DFT results

Calculations on germanium diselenide (Pa-3, #205) with r²SCAN (remark: doubtful: it includes the strain energy of another functional's geometry) yield a formation energy of -0.04 eV atom⁻¹. As measured, GeSe2 (phase not stated) has a formation enthalpy of -93.2 kJ/mol (single crystal, 298.15 K, mean of two discrepant calorimetric methods, uncertainty 12 kJ/mol, fluorine combustion).
With MACE-MPA-0 (machine-learned potential), we obtain for cadmium pyroborate (P-1, #2) a formation energy of -2.01 eV atom⁻¹.